formula	symmetry	theory	bulk modulus [GPa]
Ti3Ge	Pm-3n	r2SCAN	128
SiBr4	P21/c	r2SCAN+rVV10	8